Simulation summary

With r2SCAN+U, we obtain for cubic perovskite strontium manganite a shear elastic modulus of 129 GPa and a Young's modulus of 314 GPa.
Calculations on GeI3 (R-3) with r2SCAN+rVV10 yield a computed VBM–CBM gap of 2.0 eV.
Calculations on ScEr3S6 (P2_1/m) with HSE06 hybrid DFT yield an enthalpy of formation of -2.3 eV per atom.
Calculations on cadmium diarsenide (CdAs2) (I4_122) with an optimally tuned hybrid (PBE-based) yield an optimally tuned short-range exact-exchange fraction of 22.4 % and a ⟨r²⟩ − ⟨r⟩² of the Wannier function used for tuning of 4.38 Å².
With r2SCAN meta-GGA, we obtain for an AlSrSiN3(100) slab (Cc) (remark: may be polar) a surface energy per unit area of 1.9 J/m2.
With r2SCAN meta-GGA, we obtain for GaIrTi6 (Pm-3) a net magnetic moment μ of 0.5 μB per atom.
With DD-RSH-CAM, we obtain for Mg2SeS (P-4m2) a computed Eg (DD-RSH-CAM) of 4.79 eV.
Calculations on MgFeCr4O8 (F-43m) with r2SCAN+U yield an average volume per atom of 10 Å³/atom.
Calculations on Al3Co4Fe (P4/mmm) with r2SCAN meta-GGA yield an average volume per atom of 11 Å³/atom.
Calculations on Ni13Co3 (Amm2) with r2SCAN meta-GGA yield an average volume per atom of 11 Å³/atom.
With r2SCAN+DMFT at 600 K with a fixed double counting, paramagnetic, we obtain for Al2NbTi3C2 (P3m1) a DMFT gap in the paramagnetic phase of 0.0 eV, a m*/m_DFT from DMFT of 1.10, a Sommerfeld coefficient γ per formula unit from DMFT of 6.0 mJ/(mol K²), a highest DMFT-calculated instantaneous local moment along the quantization axis of 1.69 Bohr magnetons and a DMFT long-time local moment along one axis in the paramagnetic state, maximum over sites of 0.10 Bohr magnetons.
Calculations on In4Sc2O9 (P-3c1) with G0W0@r2SCAN yield a minimum direct G0W0 band gap (r2SCAN starting point) of 4.49 eV and a G₀W₀/r²SCAN gap difference Eg(direct) − Eg(fundamental) of 0.13 eV.